First-principles data

hexagonal lanthanum oxide in P-3m1, #164, complex of H in an interstitial position and Sr on the La site, charge 0, C1 symmetry, atom: the defect's H, with 1 O, 1 Sr and 2 La as neighbours / DFT-r2SCAN / distance H···O (to the nearest acceptor that the O-H faces): 2.03 Å / distance O···O (to the nearest acceptor that the O-H faces): 2.98 Å / angle O-H···O (to the nearest acceptor that the O-H faces): 163 degrees